Calculated properties

gaseous HfCl3(OtBu)⁺, doublet, cation of: (tert-butoxo)trichlorohafnium by ωB97X-D3(BJ) → Hirshfeld charge on Hf 0.77 e, charge on each chlorine atom by Hirshfeld partitioning -0.11 e, Hirshfeld charge on the tert-butoxide ligand 0.57 e, Hirshfeld spin population on the Hf atom 0.02, Hirshfeld spin on each Cl 0.00, Hirshfeld spin density on the OtBu ligand 0.96
GaN in the flat-layer P6_3/mmc-type hexagonal structure (planarity imposed), with Zn on 8.33% and Ti on 8.33% of cation sites, no applied stress, one SQS realization with cell contents Ga₄₀Zn₄Ti₄N₄₈ by r2SCAN+rVV10 → mean Bader net atomic charge on gallium 1.70 e, mean Bader net atomic charge on zinc 1.14 e, mean Bader net atomic charge on titanium 2.07 e, mean Bader net atomic charge on nitrogen -1.69 e
reduced-density amorphous InGaZnO₄ (ρ = 4.75 g cm⁻³), In atom (bonded to 5 O at 2.07 to 2.45 Å), sample 6, generated by quenching, no defect introduced by DFT (r2SCAN) (remark: such values missed their lab check, which had only other elements; a learned potential made the glass) → ¹¹⁵In NMR quadrupolar coupling parameter C_Q 336 MHz, asymmetry η_Q of the quadrupole coupling tensor 0.38
hydroxylated m-HfO₂(-111) with terminal and bridging OH coverages of 2.3 and 2.3 nm⁻², C atom (in C9H17HfN2O3; bonded to H, O and 2 C; one of 2 alike) of the adsorbed product of the step O-Hf(C5H5)(NMe2)2* + O3 → O-Hf(NMe2)2(C5H5O3)* (earlier: HfCp(NMe2)3 binds at O-H and loses NMe2 as HNMe2), adsorbate coverage of 0.76 per nm² by PBEsol ΔSCF on r2SCAN+rVV10 geometries (remark: not checked against measurements; the product may have lower forms) → C 1s binding energy shift relative to C bonded to H, 2 C and Hf in gas-phase HfCp(NMe2)3 1.47 eV
near-interface H interstitial in the m-HfO₂(001)/a-SiO₂ stack, distance to interface 1 = 6.3 Å, in a-SiO₂, CN(O) = 1 at q = +1, CN(Si) = 1 at q = -1 by hybrid DFT (HSE06) (remark: one site in one model; its depth differs with its charge) → net spin magnetic moment in charge state -1 0.00 μ_B, closest-neighbor bond length of the H atom, to Si, charge state -1 1.484 Å, IAO charge of the H atom, charge state -1 -0.20 e
3C-SiC, C-site Cl, 3C polytype, charge +2, spin 1/2, about Td symmetry, nucleus: C with 4 Si at 1.82 to 1.92 Å, 1.82 Å from the atom with the most spin, mean of 12 alike by hybrid DFT (HSE06) (remark: the cell is far too small for this state) → A_iso(¹³C) 3.49 MHz, ¹³C anisotropic hyperfine parameter b (A∥ = a + 2b) -0.26 MHz, spin density integrated over the atom's Voronoi cell 0.003 electrons, atomic p spin population ρ_p (PAW sphere) -0.003 electrons
(OH + H)/Si(100)-(2×1) (one pair per dimer, all OH on one side of the row, then OH → F at 2.5 nm⁻²), recoil ejection of F from the surface, F atom 0.60 Å below the topmost atom, with 1 F-Si bond to the surface, 6.895 eV recoil along the outward surface normal, 1.18 nm² cell, 0 K, single trajectory by r2SCAN molecular dynamics → max. F restoring force 3.86 eV/Å, outward z-displacement of F at max. force 0.45 Å, emission angle with respect to the normal at the moment the fluorine escapes the surface 18 °, parallel kinetic energy E_∥ of F on clearing the surface 0.10 eV, instantaneous kinetic energy of the substrate atoms as the F breaks clear 0.30 eV, maximum atomic displacement in the slab as the F atom clears the surface 1.23 Å
amorphous In-Zn oxide (In:Zn = 1:1), In atom (neighbours O at 2.05, 2.06, 2.14, 2.23 and 2.25 Å; nearest metal Zn at 3.09 Å; 4.46 Å from the defect) at an O vacancy holding two H (charge +1; as two H on metals; the missing O was bonded to 2 In and 1 Zn; nearest metals Zn at 1.8 Å, In at 2.1 Å, In at 2.2 Å, In at 3.2 Å and In at 3.4 Å) by DFT (r2SCAN) (remark: a learned potential made the glass; the structure isn't a minimum in HSE06; this form is never the stable one in HSE06) → s-channel spin population in the atom's projector augmented-wave sphere -0.001 electrons, p-electron spin moment of the atom within its PAW sphere -0.001 electrons, net spin of d character in the atom's projector augmented-wave sphere 0.001 electrons
gaseous RuHF2⁻, triplet, anion of: difluorohydridoruthenium by r2SCAN-D4//ωB97X-D3(BJ) (remark: the singlet is spin-contaminated, so the true gap is probably about twice this) → E_el(S = 0) − E_el(S = 1) 0.40 eV
Y/Mo co-substituted Pca2₁ ZrO₂ (Y on 12.5% of cation sites, Mo on 6.25% of cation sites), cell relaxed to zero stress, single Zr₂₆Y₄Mo₂O₆₄ SQS, all units switched together through Pbcm, oxygen penetrating the cation planes by DFT-LDA (remark: not checked against measurements) → ΔE_sw (switching barrier) 148.4 meV per formula unit, energy of the switched state relative to the initial state, with the dopant sites unchanged 2.5 meV per formula unit, half the switched polarization along c 69.7 μC/cm²
0.25 ML O(hcp)/Ru(0001) in the (2×2) phase, reaction Ti(NMe2)4 → Ti(NMe2)3* + NMe2* (dissociative adsorption), A = 1.01 nm² per surface cell by r2SCAN+rVV10 (remark: crowded by its periodic images; other bonds change too; the saddle covers only a later part of the step) → transition-state interatomic distance of the Ti–N bond broken in the reaction 2.83 Å, lower bound on the imaginary mode frequency at the first-order saddle point 104 cm^-1
GaAs (F-43m), ordered substitutional alloy with Be occupying 1/8 of the Ga sites, Ga₇BeAs₈ (F-43m), uncharged cell, stretched in the [111] direction with all other strains free to relax by DFT (r2SCAN) → E_strain at tensile strain ε = 13.1% 124.6 meV atom⁻¹, E_strain at tensile strain ε = 13.7% 134.5 meV atom⁻¹, E_strain at tensile strain ε = 15% 156.2 meV atom⁻¹, E_strain at tensile strain ε = 17.5% 196.7 meV atom⁻¹